Simulation summary

Within OFR2, Co3Cu7 [C2/m] is found to have a magnetic moment of 0.5 μB/atom.

Within DFT (PBEsol), Co2Ni2GeSi [P4/mmm] (on the lattice of Ni2Pd2GeSi) is found to have a magnetic moment of 0.1 μB/atom.